The (0001) facet of rhombohedral Ta3W (space group R-3m, rhombohedral) (3.8 Å thick film) was studied in r²SCAN+SOC, where its WF equals 3.81 eV.

The (0 0 1) facet of monoclinic RuAsTe (space group P2_1/c, monoclinic) (11.7 Å thick film) was studied in HSE06 hybrid DFT (remark: doubtful), where its WF equals 4.69 eV.

The (10-10) facet of hexagonal CaCuSn (space group P-62m, hexagonal) (19.1 Å thick film) was studied in r²SCAN+D3(BJ), where its WF equals 3.03 eV.

The (11-20) facet of trigonal CoAuIn3 (space group P3m1, trigonal) (4.5 Å thick film) was studied in r²SCAN+rVV10, where its WF equals 4.33 eV.